slab model of the monoclinic Hf0.5Zr0.5O2 (-111) surface (P21/c, free-standing, 8 cation layers), alternating Hf and Zr planes, bare surfaces
functional: r2SCAN+rVV10
remark: not checked against measurements
mean bond length in cation plane 1 from the higher-E_vac surface: 2.115 Å
mean bond length in cation plane 2 from the higher-E_vac surface: 2.134 Å
mean bond length in cation plane 3 from the higher-E_vac surface: 2.134 Å
mean bond length in cation plane 4 from the higher-E_vac surface: 2.134 Å
mean bond length in cation plane 5 from the higher-E_vac surface: 2.134 Å
mean bond length in cation plane 6 from the higher-E_vac surface: 2.133 Å

RhCl on the (111) surface of rhodium precovered with 6.0 chlorine atoms per nm², 1.01 nm² surface supercell
functional: RPBE//rev-vdW-DF2
remark: the same calculation in rev-vdW-DF2 missed its lab check on clean surfaces; an adsorbed state may be short-lived
formation energy w.r.t. Rh(s) + HCl(g) + H2(g): 1.22 eV
adsorption energy difference from the bare surface (positive if weaker): 0.68 eV

gas-phase dissociative ionization e⁻ + ScCl2(OEt) → ScCl(OEt) + Cl⁺ + 2 e⁻
functional: B2GP-PLYP-D3(BJ)//ωB97X-D3(BJ)
remark: not checked against measurements
thermodynamic threshold energy at 0 K: 18.16 eV

Si(100)-2×1 with both atoms of every dimer capped by a single H, reaction Si-H* + ZrCp(NMe2)3 → Si-Zr(C5H5)(NMe2)2* + HNMe2 (ligand exchange on a hydrogen-ended surface), surface cell area 1.18 nm²
functional: rev-vdW-DF2//r2SCAN+rVV10
remark: not checked against measurements; a lower path may exist
activation energy from the adsorbed state: 0.55 eV
ETS relative to separated reactants: -0.10 eV
reverse barrier from the adsorbed products: 0.44 eV
energetic span of the reaction path, desorption included (largest rise from any state to a later one): 0.55 eV

hydrolytic Si–N scission mediated by aqueous NH3 in a Si(OH)3-NHSiH3 cluster representing silicon nitride, with 3 extra explicit water molecules and 1 M etchant, via an associative route
functional: PBE0-D3(BJ)/SMD//B3LYP-D4
remark: this method missed its lab check
Gibbs free energy of the product complex relative to the separated reactants at 25 °C: -20.8 kJ/mol

gaseous GeHF3, name: trifluorogermane
functional: B2GP-PLYP-D3(BJ)//ωB97X-D3(BJ)
IP_vert: 14.30 eV

Si28B24N54C8H10 model of amorphous SiBCN with 8 at.% hydrogen, reaction Si-N + NH3 → Si-NH2 + H-N of one molecule with one Si-N bond, one typical bond, r = 1.75 Å, θ(Si–N–Si) = 99°/125° to it, nearest neighbors of attacked Si: 4 N, of leaving N: 3 Si
functional: PBE0-D3(BJ) on r2SCAN+rVV10 geometries
remark: the glass is a bond-switching model; this glass's gap and easiest reactions may be those of defects; the attacked bond doesn't fully break
calculated supercell bandgap at the Γ point in the transition state: 3.78 eV

bond-breaking step that turns adsorbed Al(CH2CHCH2)Cl2 into adsorbed Al(CH2CHCH2)Cl plus chlorine adatom on Al/Ir-terminated IrAl(110)
functional: r2SCAN+rVV10//rev-vdW-DF2
remark: this method puts whole depositions too far uphill
ΔrE for separately adsorbed species: 0.06 eV